Relaxed structures from a DFT study of interstitial Nb at the 1/2⟨111⟩ edge dislocation in Nb (Im-3m)

They can include metastable forms and reference structures, such as a clean host or a free molecule. Learned potentials proposed many of the starting structures, and made any amorphous part.

The defect in the dipole's cell (Nb415), relaxed in PBEsol with the first 235 atoms held:
415
Lattice="32.6508 0 0 0.5205 27.8185 -2.6723 0 0 8.0168" pbc="T T T"
Nb 3.41 17.716 -1.375
Nb 6.192 17.789 -1.361
Nb 11.879 22.409 -1.353
Nb 11.954 26.943 -1.353
Nb 9.033 27.004 -1.351
Nb 8.995 17.804 -1.336
Nb 11.789 17.762 -1.32
Nb 3.279 22.367 -1.34
Nb 6.155 22.422 -1.344
Nb 9.017 22.437 -1.348
Nb 3.171 26.859 -1.346
Nb 6.121 26.969 -1.348
Nb 3.302 5.685 -0.053
Nb 6.39 5.885 -0.086
Nb 0.581 1.146 -0.026
Nb 3.584 1.307 -0.032
Nb 12.477 1.31 0.004
Nb 6.557 1.438 -0.029
Nb 9.505 1.443 -0.002
Nb 21.5 5.403 -0.008
Nb 24.36 5.384 -0.013
Nb 27.224 5.407 -0.016
Nb 18.624 5.462 0.002
Nb 30.104 5.469 -0.021
Nb 0.351 5.561 -0.037
Nb 15.724 5.557 0.021
Nb 12.765 5.692 0.037
Nb 21.573 10.046 -0.038
Nb 24.371 10.016 -0.019
Nb 27.172 10.042 0.006
Nb 18.805 10.137 -0.041
Nb 29.946 10.129 0.016
Nb 16.091 10.279 -0.03
Nb 32.67 10.267 0.012
Nb 2.693 10.448 0
Nb 13.425 10.468 -0.014
Nb 5.356 10.669 -0.003
Nb 10.761 10.688 -0.009
Nb 8.059 10.792 -0.005
Nb 2.559 15.285 -0.034
Nb 13.566 15.306 0.016
Nb 5.293 15.411 -0.029
Nb 10.831 15.423 0.014
Nb 8.061 15.461 -0.008
Nb 5.227 20.105 -0.019
Nb 8.063 20.132 -0.009
Nb 10.899 20.116 -0.001
Nb 2.25 24.59 0.007
Nb 5.172 24.683 -0.001
Nb 8.065 24.728 -0.011
Nb 10.952 24.707 -0.021
Nb 9.659 5.895 0.06
Nb 4.67 8.166 1.25
Nb 7.227 8.385 1.241
Nb 32.135 3.3 1.299
Nb 2.482 3.455 1.286
Nb 5.515 3.633 1.29
Nb 8.533 3.694 1.328
Nb 20.587 7.726 1.312
Nb 23.418 7.691 1.316
Nb 26.255 7.699 1.328
Nb 29.085 7.746 1.334
Nb 17.778 7.8 1.318
Nb 31.895 7.833 1.331
Nb 15.009 7.916 1.344
Nb 2.006 7.959 1.305
Nb 31.684 12.628 1.341
Nb 1.711 12.812 1.332
Nb 15.299 12.77 1.318
Nb 4.395 12.996 1.317
Nb 12.624 12.958 1.338
Nb 7.131 13.103 1.322
Nb 9.905 13.091 1.343
Nb 4.333 17.747 1.3
Nb 7.125 17.8 1.319
Nb 9.928 17.796 1.343
Nb 4.239 22.39 1.33
Nb 7.11 22.431 1.327
Nb 9.97 22.432 1.323
Nb 4.16 26.903 1.324
Nb 12.938 26.906 1.319
Nb 7.095 26.991 1.324
Nb 10.002 26.994 1.32
Nb 14.587 3.4 1.363
Nb 11.556 3.588 1.361
Nb 12.324 8.103 1.392
Nb 9.76 8.363 1.449
Nb 12.713 17.734 1.354
Nb 1.583 1.199 2.643
Nb 4.579 1.356 2.639
Nb 7.54 1.46 2.65
Nb 31.067 5.497 2.647
Nb 1.327 5.598 2.631
Nb 4.307 5.744 2.611
Nb 7.445 5.911 2.619
Nb 22.504 10.029 2.639
Nb 19.723 10.1 2.63
Nb 16.988 10.227 2.637
Nb 0.761 15.171 2.644
Nb 3.465 15.334 2.638
Nb 6.213 15.436 2.649
Nb 3.344 20.066 2.65
Nb 11.918 24.685 2.648
Nb 13.477 1.254 2.675
Nb 10.491 1.409 2.674
Nb 19.585 5.438 2.669
Nb 22.454 5.392 2.662
Nb 25.314 5.388 2.658
Nb 28.182 5.424 2.655
Nb 16.697 5.521 2.687
Nb 13.761 5.641 2.702
Nb 10.708 5.841 2.738
Nb 25.306 10.019 2.662
Nb 28.101 10.064 2.683
Nb 30.86 10.171 2.688
Nb 0.913 10.322 2.68
Nb 14.311 10.4 2.653
Nb 3.578 10.52 2.668
Nb 11.655 10.622 2.663
Nb 6.257 10.727 2.669
Nb 8.96 10.781 2.669
Nb 14.467 15.253 2.684
Nb 11.748 15.392 2.689
Nb 8.987 15.458 2.673
Nb 6.172 20.118 2.656
Nb 9.008 20.131 2.667
Nb 11.842 20.102 2.672
Nb 3.228 24.626 2.676
Nb 6.139 24.705 2.668
Nb 9.026 24.729 2.659
Nb 5.519 8.267 3.889
Nb 30.165 3.218 3.98
Nb 0.478 3.348 3.967
Nb 15.587 3.345 4.031
Nb 3.492 3.516 3.958
Nb 12.568 3.525 4.036
Nb 6.523 3.672 3.973
Nb 9.539 3.677 4.014
Nb 21.529 7.71 3.985
Nb 24.364 7.689 3.992
Nb 27.2 7.711 4.003
Nb 18.711 7.77 3.987
Nb 30.025 7.771 4.008
Nb 0.172 7.871 3.996
Nb 15.926 7.873 4.006
Nb 2.905 8.016 3.965
Nb 13.208 8.029 4.043
Nb 8.07 8.384 3.988
Nb 16.19 12.708 3.986
Nb 32.579 12.689 4.011
Nb 2.602 12.876 4
Nb 13.518 12.897 4.004
Nb 5.299 13.046 3.986
Nb 8.057 13.111 4.001
Nb 10.819 13.059 4.019
Nb 2.492 17.678 3.969
Nb 5.261 17.772 3.977
Nb 8.06 17.805 4
Nb 10.86 17.782 4.021
Nb 5.198 22.408 4.001
Nb 8.063 22.436 3.999
Nb 10.923 22.423 3.994
Nb 2.176 26.812 4.002
Nb 5.144 26.94 3.997
Nb 8.065 27.003 3.995
Nb 10.976 26.972 3.992
Nb 10.613 8.295 4.126
Nb 32.231 1.093 5.322
Nb 14.479 1.197 5.348
Nb 2.585 1.254 5.315
Nb 5.571 1.402 5.312
Nb 11.483 1.362 5.349
Nb 8.523 1.462 5.334
Nb 20.543 5.418 5.339
Nb 23.407 5.386 5.333
Nb 26.268 5.395 5.329
Nb 29.142 5.445 5.326
Nb 32.032 5.528 5.313
Nb 2.31 5.639 5.299
Nb 5.342 5.82 5.266
Nb 23.437 10.02 5.318
Nb 26.24 10.027 5.343
Nb 20.645 10.069 5.304
Nb 17.893 10.18 5.306
Nb 15.199 10.337 5.321
Nb 1.804 10.383 5.349
Nb 12.541 10.544 5.335
Nb 4.464 10.599 5.34
Nb 9.86 10.743 5.339
Nb 7.158 10.771 5.339
Nb 1.658 15.23 5.313
Nb 4.376 15.377 5.312
Nb 7.136 15.454 5.328
Nb 4.285 20.088 5.324
Nb 7.117 20.128 5.332
Nb 9.954 20.126 5.343
Nb 4.203 24.656 5.346
Nb 7.102 24.72 5.337
Nb 9.988 24.722 5.328
Nb 12.888 24.658 5.317
Nb 17.661 5.49 5.352
Nb 14.746 5.596 5.37
Nb 11.752 5.76 5.393
Nb 8.58 5.912 5.356
Nb 29.026 10.093 5.359
Nb 31.768 10.217 5.36
Nb 9.91 15.445 5.353
Nb 12.66 15.353 5.362
Nb 31.147 3.257 6.648
Nb 1.477 3.4 6.634
Nb 4.504 3.579 6.631
Nb 3.794 8.084 6.621
Nb 6.368 8.347 6.551
Nb 16.581 3.294 6.699
Nb 13.58 3.459 6.709
Nb 10.547 3.64 6.699
Nb 7.53 3.692 6.659
Nb 19.647 7.746 6.658
Nb 22.473 7.699 6.658
Nb 25.31 7.691 6.669
Nb 28.143 7.726 6.677
Nb 16.848 7.834 6.669
Nb 30.961 7.8 6.679
Nb 1.093 7.912 6.66
Nb 14.101 7.968 6.701
Nb 8.903 8.386 6.742
Nb 17.082 12.647 6.652
Nb 30.786 12.571 6.689
Nb 0.82 12.751 6.68
Nb 14.409 12.833 6.669
Nb 3.497 12.938 6.667
Nb 11.725 13.014 6.689
Nb 6.211 13.083 6.66
Nb 8.982 13.107 6.681
Nb 11.458 8.194 6.768
Nb 24.163 21.935 -1.488
Nb 25.26 17.057 -1.374
Nb 27.977 17.208 -1.39
Nb 30.648 17.399 -1.397
Nb 0.68 17.572 -1.39
Nb 27.264 22.022 -1.43
Nb 30.204 22.169 -1.395
Nb 0.423 22.276 -1.368
Nb 22.556 17.075 -1.336
Nb 19.898 17.28 -1.315
Nb 17.227 17.482 -1.306
Nb 14.528 17.647 -1.307
Nb 20.613 22.073 -1.337
Nb 17.611 22.237 -1.335
Nb 14.731 22.346 -1.334
Nb 23.896 26.397 -1.341
Nb 26.859 26.44 -1.344
Nb 20.94 26.477 -1.336
Nb 29.859 26.585 -1.343
Nb 17.922 26.651 -1.341
Nb 32.851 26.728 -1.341
Nb 14.914 26.817 -1.346
Nb 29.613 19.738 -0.066
Nb 32.305 19.906 -0.056
Nb 25.949 24.185 -0.071
Nb 24.344 0.825 -0.005
Nb 21.438 0.868 0.002
Nb 27.265 0.888 -0.012
Nb 18.484 0.987 0.008
Nb 30.235 1.01 -0.018
Nb 15.482 1.147 0.009
Nb 24.377 14.697 -0.023
Nb 21.626 14.751 -0.026
Nb 27.131 14.756 -0.021
Nb 18.93 14.926 -0.012
Nb 29.835 14.914 -0.028
Nb 16.254 15.12 0.004
Nb 32.516 15.1 -0.03
Nb 24.397 19.357 -0.033
Nb 26.999 19.482 -0.038
Nb 21.793 19.571 -0.039
Nb 19.165 19.772 0.021
Nb 16.463 19.939 0.029
Nb 2.419 20.028 -0.034
Nb 13.699 20.056 0.017
Nb 22.83 24.158 -0.044
Nb 19.799 24.349 -0.013
Nb 29.007 24.356 -0.043
Nb 16.795 24.517 -0.01
Nb 31.973 24.485 -0.013
Nb 13.853 24.634 -0.018
Nb 25.97 21.812 1.211
Nb 20.504 3.146 1.339
Nb 23.394 3.105 1.331
Nb 26.276 3.119 1.32
Nb 29.185 3.191 1.312
Nb 20.691 12.43 1.297
Nb 23.453 12.356 1.307
Nb 26.228 12.37 1.327
Nb 28.976 12.464 1.341
Nb 17.976 12.577 1.303
Nb 23.465 17.034 1.315
Nb 26.194 17.073 1.295
Nb 20.751 17.179 1.344
Nb 28.88 17.252 1.286
Nb 31.545 17.448 1.281
Nb 1.59 17.621 1.289
Nb 23.511 21.711 1.288
Nb 28.488 22.044 1.303
Nb 31.201 22.198 1.308
Nb 1.378 22.306 1.318
Nb 15.679 22.315 1.344
Nb 12.827 22.395 1.327
Nb 21.915 26.423 1.336
Nb 24.865 26.357 1.327
Nb 27.848 26.472 1.328
Nb 18.918 26.601 1.332
Nb 30.85 26.631 1.331
Nb 1.192 26.774 1.33
Nb 15.914 26.771 1.325
Nb 17.572 3.251 1.35
Nb 18.098 17.4 1.361
Nb 15.431 17.59 1.366
Nb 18.459 22.18 1.359
Nb 21.07 21.99 1.456
Nb 22.547 14.725 2.644
Nb 30.725 14.978 2.646
Nb 22.58 19.377 2.641
Nb 27.801 19.627 2.637
Nb 30.479 19.808 2.625
Nb 0.562 19.951 2.628
Nb 22.41 0.842 2.678
Nb 25.315 0.833 2.67
Nb 19.471 0.94 2.678
Nb 28.251 0.92 2.667
Nb 16.482 1.093 2.678
Nb 31.234 1.054 2.655
Nb 25.308 14.698 2.652
Nb 28.034 14.804 2.653
Nb 19.819 14.858 2.659
Nb 17.14 15.053 2.675
Nb 25.181 19.452 2.664
Nb 19.994 19.656 2.705
Nb 17.348 19.883 2.718
Nb 14.621 20.023 2.701
Nb 23.907 24.101 2.673
Nb 26.973 24.231 2.67
Nb 20.774 24.314 2.742
Nb 29.993 24.393 2.671
Nb 17.773 24.477 2.69
Nb 32.956 24.521 2.668
Nb 14.831 24.604 2.662
Nb 21.469 3.123 4.009
Nb 24.353 3.096 4
Nb 27.241 3.135 3.99
Nb 18.556 3.212 4.02
Nb 21.613 12.398 3.969
Nb 24.379 12.352 3.986
Nb 27.147 12.398 4.009
Nb 18.879 12.528 3.971
Nb 29.883 12.518 4.016
Nb 24.393 17.037 3.971
Nb 21.678 17.135 4.018
Nb 27.077 17.143 3.954
Nb 18.992 17.347 4.037
Nb 29.745 17.34 3.952
Nb 16.324 17.539 4.045
Nb 32.429 17.519 3.953
Nb 13.618 17.691 4.034
Nb 26.161 21.94 4.01
Nb 29.232 22.123 4.005
Nb 32.122 22.244 3.988
Nb 2.332 22.34 3.997
Nb 16.634 22.281 4.039
Nb 13.781 22.371 4.01
Nb 22.901 26.41 4.007
Nb 25.847 26.395 3.998
Nb 19.913 26.545 4.011
Nb 28.84 26.523 4.002
Nb 16.906 26.718 4.004
Nb 31.847 26.675 4.003
Nb 13.919 26.868 3.995
Nb 22.62 21.951 4.072
Nb 19.536 22.142 4.085
Nb 23.379 0.822 5.336
Nb 20.46 0.894 5.341
Nb 26.289 0.855 5.33
Nb 17.486 1.037 5.346
Nb 29.241 0.963 5.332
Nb 23.462 14.706 5.317
Nb 26.212 14.736 5.328
Nb 20.729 14.816 5.319
Nb 28.933 14.865 5.323
Nb 18.035 14.996 5.34
Nb 31.622 15.044 5.315
Nb 23.506 19.453 5.301
Nb 26.077 19.485 5.346
Nb 20.92 19.628 5.328
Nb 28.685 19.714 5.286
Nb 31.385 19.869 5.285
Nb 1.493 19.996 5.303
Nb 24.924 24.156 5.302
Nb 27.993 24.276 5.314
Nb 30.996 24.438 5.334
Nb 1.292 24.559 5.343
Nb 15.8 24.561 5.34
Nb 15.357 15.187 5.356
Nb 18.271 19.847 5.387
Nb 15.54 19.986 5.381
Nb 12.764 20.08 5.356
Nb 21.849 24.207 5.357
Nb 18.781 24.397 5.361
Nb 22.529 12.373 6.646
Nb 19.782 12.477 6.639
Nb 22.432 3.112 6.678
Nb 25.312 3.102 6.668
Nb 19.531 3.176 6.689
Nb 28.21 3.158 6.66
Nb 25.301 12.356 6.667
Nb 28.061 12.43 6.684

The defect in the dipole's cell (Nb415), relaxed in PBEsol with the first 234 atoms held:
415
Lattice="32.6508 0 0 0.5205 27.8185 -2.6723 0 0 8.0168" pbc="T T T"
Nb 3.41 17.716 -1.375
Nb 6.192 17.789 -1.361
Nb 11.879 22.409 -1.353
Nb 11.954 26.943 -1.353
Nb 9.033 27.004 -1.351
Nb 8.995 17.804 -1.336
Nb 11.789 17.762 -1.32
Nb 3.279 22.367 -1.34
Nb 6.155 22.422 -1.344
Nb 9.017 22.437 -1.348
Nb 3.171 26.859 -1.346
Nb 6.121 26.969 -1.348
Nb 3.302 5.685 -0.053
Nb 6.39 5.885 -0.086
Nb 0.581 1.146 -0.026
Nb 3.584 1.307 -0.032
Nb 12.477 1.31 0.004
Nb 6.557 1.438 -0.029
Nb 9.505 1.443 -0.002
Nb 21.5 5.403 -0.008
Nb 24.36 5.384 -0.013
Nb 27.224 5.407 -0.016
Nb 18.624 5.462 0.002
Nb 30.104 5.469 -0.021
Nb 0.351 5.561 -0.037
Nb 15.724 5.557 0.021
Nb 12.765 5.692 0.037
Nb 21.573 10.046 -0.038
Nb 24.371 10.016 -0.019
Nb 27.172 10.042 0.006
Nb 18.805 10.137 -0.041
Nb 29.946 10.129 0.016
Nb 16.091 10.279 -0.03
Nb 32.67 10.267 0.012
Nb 2.693 10.448 0
Nb 13.425 10.468 -0.014
Nb 5.356 10.669 -0.003
Nb 10.761 10.688 -0.009
Nb 8.059 10.792 -0.005
Nb 2.559 15.285 -0.034
Nb 13.566 15.306 0.016
Nb 5.293 15.411 -0.029
Nb 10.831 15.423 0.014
Nb 8.061 15.461 -0.008
Nb 5.227 20.105 -0.019
Nb 8.063 20.132 -0.009
Nb 10.899 20.116 -0.001
Nb 5.172 24.683 -0.001
Nb 8.065 24.728 -0.011
Nb 10.952 24.707 -0.021
Nb 9.659 5.895 0.06
Nb 4.67 8.166 1.25
Nb 7.227 8.385 1.241
Nb 32.135 3.3 1.299
Nb 2.482 3.455 1.286
Nb 5.515 3.633 1.29
Nb 8.533 3.694 1.328
Nb 20.587 7.726 1.312
Nb 23.418 7.691 1.316
Nb 26.255 7.699 1.328
Nb 29.085 7.746 1.334
Nb 17.778 7.8 1.318
Nb 31.895 7.833 1.331
Nb 15.009 7.916 1.344
Nb 2.006 7.959 1.305
Nb 31.684 12.628 1.341
Nb 1.711 12.812 1.332
Nb 15.299 12.77 1.318
Nb 4.395 12.996 1.317
Nb 12.624 12.958 1.338
Nb 7.131 13.103 1.322
Nb 9.905 13.091 1.343
Nb 4.333 17.747 1.3
Nb 7.125 17.8 1.319
Nb 9.928 17.796 1.343
Nb 4.239 22.39 1.33
Nb 7.11 22.431 1.327
Nb 9.97 22.432 1.323
Nb 12.837 22.391 1.317
Nb 4.16 26.903 1.324
Nb 12.938 26.906 1.319
Nb 7.095 26.991 1.324
Nb 10.002 26.994 1.32
Nb 14.587 3.4 1.363
Nb 11.556 3.588 1.361
Nb 12.324 8.103 1.392
Nb 9.76 8.363 1.449
Nb 12.713 17.734 1.354
Nb 1.583 1.199 2.643
Nb 4.579 1.356 2.639
Nb 7.54 1.46 2.65
Nb 31.067 5.497 2.647
Nb 1.327 5.598 2.631
Nb 4.307 5.744 2.611
Nb 7.445 5.911 2.619
Nb 22.504 10.029 2.639
Nb 19.723 10.1 2.63
Nb 16.988 10.227 2.637
Nb 3.465 15.334 2.638
Nb 6.213 15.436 2.649
Nb 3.344 20.066 2.65
Nb 11.918 24.685 2.648
Nb 13.477 1.254 2.675
Nb 10.491 1.409 2.674
Nb 19.585 5.438 2.669
Nb 22.454 5.392 2.662
Nb 25.314 5.388 2.658
Nb 28.182 5.424 2.655
Nb 16.697 5.521 2.687
Nb 13.761 5.641 2.702
Nb 10.708 5.841 2.738
Nb 25.306 10.019 2.662
Nb 28.101 10.064 2.683
Nb 30.86 10.171 2.688
Nb 0.913 10.322 2.68
Nb 14.311 10.4 2.653
Nb 3.578 10.52 2.668
Nb 11.655 10.622 2.663
Nb 6.257 10.727 2.669
Nb 8.96 10.781 2.669
Nb 14.467 15.253 2.684
Nb 11.748 15.392 2.689
Nb 8.987 15.458 2.673
Nb 6.172 20.118 2.656
Nb 9.008 20.131 2.667
Nb 11.842 20.102 2.672
Nb 3.228 24.626 2.676
Nb 6.139 24.705 2.668
Nb 9.026 24.729 2.659
Nb 5.519 8.267 3.889
Nb 0.478 3.348 3.967
Nb 15.587 3.345 4.031
Nb 3.492 3.516 3.958
Nb 12.568 3.525 4.036
Nb 6.523 3.672 3.973
Nb 9.539 3.677 4.014
Nb 21.529 7.71 3.985
Nb 24.364 7.689 3.992
Nb 27.2 7.711 4.003
Nb 18.711 7.77 3.987
Nb 30.025 7.771 4.008
Nb 0.172 7.871 3.996
Nb 15.926 7.873 4.006
Nb 2.905 8.016 3.965
Nb 13.208 8.029 4.043
Nb 8.07 8.384 3.988
Nb 16.19 12.708 3.986
Nb 32.579 12.689 4.011
Nb 2.602 12.876 4
Nb 13.518 12.897 4.004
Nb 5.299 13.046 3.986
Nb 8.057 13.111 4.001
Nb 10.819 13.059 4.019
Nb 2.492 17.678 3.969
Nb 13.632 17.699 4.026
Nb 5.261 17.772 3.977
Nb 8.06 17.805 4
Nb 10.86 17.782 4.021
Nb 5.198 22.408 4.001
Nb 8.063 22.436 3.999
Nb 10.923 22.423 3.994
Nb 2.176 26.812 4.002
Nb 5.144 26.94 3.997
Nb 13.928 26.86 3.991
Nb 8.065 27.003 3.995
Nb 10.976 26.972 3.992
Nb 10.613 8.295 4.126
Nb 14.479 1.197 5.348
Nb 2.585 1.254 5.315
Nb 5.571 1.402 5.312
Nb 11.483 1.362 5.349
Nb 8.523 1.462 5.334
Nb 20.543 5.418 5.339
Nb 23.407 5.386 5.333
Nb 26.268 5.395 5.329
Nb 29.142 5.445 5.326
Nb 32.032 5.528 5.313
Nb 2.31 5.639 5.299
Nb 5.342 5.82 5.266
Nb 23.437 10.02 5.318
Nb 26.24 10.027 5.343
Nb 20.645 10.069 5.304
Nb 17.893 10.18 5.306
Nb 15.199 10.337 5.321
Nb 1.804 10.383 5.349
Nb 12.541 10.544 5.335
Nb 4.464 10.599 5.34
Nb 9.86 10.743 5.339
Nb 7.158 10.771 5.339
Nb 1.658 15.23 5.313
Nb 4.376 15.377 5.312
Nb 7.136 15.454 5.328
Nb 4.285 20.088 5.324
Nb 7.117 20.128 5.332
Nb 9.954 20.126 5.343
Nb 12.782 20.083 5.344
Nb 4.203 24.656 5.346
Nb 7.102 24.72 5.337
Nb 9.988 24.722 5.328
Nb 12.888 24.658 5.317
Nb 17.661 5.49 5.352
Nb 14.746 5.596 5.37
Nb 11.752 5.76 5.393
Nb 8.58 5.912 5.356
Nb 29.026 10.093 5.359
Nb 31.768 10.217 5.36
Nb 9.91 15.445 5.353
Nb 12.66 15.353 5.362
Nb 31.147 3.257 6.648
Nb 1.477 3.4 6.634
Nb 4.504 3.579 6.631
Nb 3.794 8.084 6.621
Nb 6.368 8.347 6.551
Nb 16.581 3.294 6.699
Nb 13.58 3.459 6.709
Nb 10.547 3.64 6.699
Nb 7.53 3.692 6.659
Nb 19.647 7.746 6.658
Nb 22.473 7.699 6.658
Nb 25.31 7.691 6.669
Nb 28.143 7.726 6.677
Nb 16.848 7.834 6.669
Nb 30.961 7.8 6.679
Nb 1.093 7.912 6.66
Nb 14.101 7.968 6.701
Nb 8.903 8.386 6.742
Nb 17.082 12.647 6.652
Nb 0.82 12.751 6.68
Nb 14.409 12.833 6.669
Nb 3.497 12.938 6.667
Nb 11.725 13.014 6.689
Nb 6.211 13.083 6.66
Nb 8.982 13.107 6.681
Nb 11.458 8.194 6.768
Nb 25.302 17.042 -1.373
Nb 27.975 17.196 -1.393
Nb 30.645 17.396 -1.395
Nb 0.684 17.572 -1.39
Nb 27.168 21.989 -1.354
Nb 30.194 22.165 -1.359
Nb 0.424 22.281 -1.362
Nb 26.83 26.416 -1.353
Nb 14.909 26.822 -1.35
Nb 22.589 17.094 -1.328
Nb 19.892 17.287 -1.309
Nb 17.226 17.482 -1.301
Nb 14.535 17.647 -1.31
Nb 20.501 22.097 -1.254
Nb 17.591 22.243 -1.301
Nb 14.736 22.344 -1.332
Nb 23.886 26.395 -1.343
Nb 20.908 26.5 -1.336
Nb 29.835 26.566 -1.348
Nb 17.9 26.671 -1.341
Nb 32.844 26.723 -1.346
Nb 23.591 21.933 -1.24
Nb 29.593 19.766 -0.07
Nb 32.306 19.914 -0.061
Nb 24.352 0.822 -0.015
Nb 21.444 0.865 -0.008
Nb 27.268 0.88 -0.019
Nb 18.482 0.991 -0.004
Nb 30.234 1.005 -0.018
Nb 15.478 1.151 0.003
Nb 24.377 14.697 -0.019
Nb 21.636 14.776 -0.023
Nb 27.123 14.764 -0.013
Nb 18.933 14.937 -0.008
Nb 29.835 14.916 -0.023
Nb 16.255 15.126 0.008
Nb 32.518 15.103 -0.032
Nb 24.389 19.443 -0.022
Nb 26.969 19.537 -0.01
Nb 21.808 19.565 -0.023
Nb 19.179 19.794 0.041
Nb 16.465 19.942 0.035
Nb 2.424 20.031 -0.035
Nb 13.7 20.053 0.011
Nb 22.839 24.176 0.021
Nb 25.913 24.164 -0.045
Nb 28.986 24.319 -0.04
Nb 19.766 24.351 0.019
Nb 16.775 24.52 -0.004
Nb 31.98 24.483 -0.018
Nb 2.267 24.599 -0.003
Nb 13.845 24.635 -0.021
Nb 25.164 21.93 1.201
Nb 28.252 22.069 1.229
Nb 20.505 3.149 1.339
Nb 23.395 3.105 1.328
Nb 26.277 3.112 1.32
Nb 29.185 3.188 1.31
Nb 20.692 12.437 1.296
Nb 23.449 12.358 1.31
Nb 26.222 12.369 1.331
Nb 28.973 12.469 1.342
Nb 17.977 12.584 1.303
Nb 23.463 17.047 1.336
Nb 26.175 17.08 1.294
Nb 28.879 17.262 1.278
Nb 31.548 17.455 1.273
Nb 1.59 17.624 1.286
Nb 21.589 22.015 1.335
Nb 18.568 22.195 1.334
Nb 31.168 22.212 1.275
Nb 1.377 22.314 1.307
Nb 15.687 22.313 1.337
Nb 21.93 26.436 1.336
Nb 24.877 26.391 1.327
Nb 27.849 26.474 1.32
Nb 18.917 26.601 1.33
Nb 30.852 26.632 1.322
Nb 1.193 26.776 1.327
Nb 15.908 26.768 1.325
Nb 17.573 3.253 1.351
Nb 20.795 17.221 1.358
Nb 18.128 17.423 1.365
Nb 15.44 17.598 1.364
Nb 31.231 1.054 2.648
Nb 22.536 14.72 2.65
Nb 30.734 14.971 2.643
Nb 0.763 15.162 2.64
Nb 25.296 19.341 2.649
Nb 22.692 19.518 2.636
Nb 27.886 19.557 2.618
Nb 30.514 19.797 2.599
Nb 0.573 19.955 2.619
Nb 23.841 24.112 2.639
Nb 26.977 24.238 2.583
Nb 29.997 24.4 2.628
Nb 22.417 0.844 2.669
Nb 25.316 0.834 2.66
Nb 19.476 0.945 2.675
Nb 28.249 0.919 2.654
Nb 16.483 1.097 2.679
Nb 25.295 14.701 2.657
Nb 28.04 14.793 2.651
Nb 19.83 14.871 2.659
Nb 17.15 15.059 2.673
Nb 20.07 19.713 2.691
Nb 17.383 19.891 2.7
Nb 14.634 20.022 2.689
Nb 20.787 24.301 2.661
Nb 17.775 24.473 2.66
Nb 32.951 24.529 2.655
Nb 14.826 24.598 2.655
Nb 26.826 21.893 3.865
Nb 21.473 3.123 4.007
Nb 24.357 3.104 3.998
Nb 27.243 3.135 3.988
Nb 18.556 3.212 4.019
Nb 30.163 3.223 3.979
Nb 24.376 12.35 3.988
Nb 21.605 12.398 3.973
Nb 27.147 12.39 4.007
Nb 18.876 12.525 3.973
Nb 29.883 12.51 4.015
Nb 24.38 17.021 3.99
Nb 21.658 17.129 4.015
Nb 27.106 17.11 3.966
Nb 18.996 17.338 4.032
Nb 29.776 17.312 3.954
Nb 16.335 17.533 4.037
Nb 32.441 17.507 3.952
Nb 24.388 21.665 3.983
Nb 19.381 22.128 4.03
Nb 29.39 22.096 3.961
Nb 32.14 22.244 3.974
Nb 2.332 22.342 3.993
Nb 16.626 22.277 4.016
Nb 13.783 22.369 3.999
Nb 22.907 26.385 4.005
Nb 25.853 26.371 3.996
Nb 19.913 26.55 4.003
Nb 28.842 26.517 3.996
Nb 16.908 26.722 3.998
Nb 31.844 26.679 3.998
Nb 21.955 21.925 4.133
Nb 23.385 0.825 5.344
Nb 26.289 0.85 5.336
Nb 20.459 0.901 5.348
Nb 17.482 1.042 5.347
Nb 29.239 0.96 5.333
Nb 32.233 1.103 5.322
Nb 23.462 14.705 5.322
Nb 26.223 14.711 5.33
Nb 20.723 14.81 5.331
Nb 28.936 14.852 5.325
Nb 18.035 14.993 5.344
Nb 31.621 15.036 5.317
Nb 23.476 19.346 5.327
Nb 26.079 19.499 5.343
Nb 28.703 19.683 5.296
Nb 31.389 19.861 5.29
Nb 1.489 19.996 5.303
Nb 24.905 24.1 5.349
Nb 27.965 24.273 5.334
Nb 30.979 24.437 5.333
Nb 1.284 24.56 5.337
Nb 15.806 24.566 5.337
Nb 15.358 15.186 5.354
Nb 20.888 19.588 5.371
Nb 18.258 19.828 5.39
Nb 15.549 19.983 5.373
Nb 21.768 24.266 5.415
Nb 18.755 24.434 5.366
Nb 22.53 12.374 6.648
Nb 19.785 12.481 6.643
Nb 22.435 3.107 6.675
Nb 25.316 3.102 6.667
Nb 19.534 3.179 6.687
Nb 28.211 3.159 6.658
Nb 25.301 12.356 6.668
Nb 28.062 12.428 6.687
Nb 30.785 12.568 6.688
